First-principles data

We ran r²SCAN+rVV10 on a Cl atom (bonded to 2 Al; accepting an H bond from O) of intact adsorbed Al2Cl6 on hydroxyl-terminated α-Al2O3(0001) at a bridging OH coverage of 15.3 nm⁻² (surface coverage 0.73 nm⁻²) (remark: partly dissociated, with a bond stretched by over 18%) and found that its shortest bond length Cl-Al is 2.25 Å, its longest bond length Cl-Al is 2.55 Å, its hydrogen-bond length from H to its acceptor (accepted from O) is 2.39 Å and its height above the adsorbate-free surface's top heavy atom is 2.7 Å.